Crystal & Space group & Functional & Remark & Energy of mixing from PbSnSSe and PbSnSTe in the R-3m structure [meV/atom] \\
\hline
ordered PbSnSTe$_{0.5}$Se$_{0.5}$ & C2/m, No. 12 & LDA & doubtful: it includes the strain energy of another functional's geometry & 21.73 \\